{"formula": "beta-Ga2O3", "sg": "C2/m", "case": "Be on Ga's site next to C on O's site", "xc": "r2SCAN", "remark": "the host may rearrange around C_O(+2)", "binding energy (positive if they attract) (Be_Ga(-1) + C_O(+2) → Be_Ga–C_O(+1)) [eV]": 1.01}
{"formula": "CeGaO3", "sg": "Pnma", "xc": "r²SCAN+U", "volume [Å³/atom]": 11.7}
{"formula": "B1 Cs1 F4", "sg": "Pnma", "case": "interstitial H atom, under the most favorable growth conditions for the defect", "xc": "r²SCAN with HSE06 band edges", "formation energy with Fermi level in mid gap [eV]": 1.73}
{"formula": "F6 In1 La1 (210)", "sg": "Fm3̄m", "case": "top layer F, then F, F, LaInF₂ and F, from the bulk band edges", "xc": "r2SCAN", "electron affinity [eV]": 3.86}